DFT results

Compound  System  Method  Remark  Result
H at the (11-24)[1-100] symmetric tilt grain boundary in hcp Ru  one solute atom per 0.65 nm²  PBEsol  the same calculation in r2SCAN missed its lab check  segregation energy from an interstitial site in bulk Ru (negative if bound) (most stable site) -0.40 eV
O segregant at the N-terminated Ru(0001)/TiN(111) coincidence interface  preferred interstitial site, one solute in every 1.01 nm², 16:13 surface cells coincident, 13.9° twist, TiN lattice strained by 0.3% and 0.3%  r²SCAN  not checked against measurements; an idealized interface, with no sites tried inside the TiN  segregation energy from an interstitial site in bulk Ru (negative if bound) -0.93 eV